DFT results

| compound | space group | functional | effective mass of electrons [m₀] |
|---|---|---|---|
| BaSc2S4 | Cmcm | r2SCAN | 0.56 |